Calculated properties

ZrTiAg (101) surface [#129], 9.7 Å thick layer | HSE06 | calculated energy band gap: 0.0 eV
Mg3Y3Zn2Al (10-10) surface [#189], 6.6 Å thick layer | LDA | DOS within ~0.2 eV of E_F: 1.027 states/eV per atom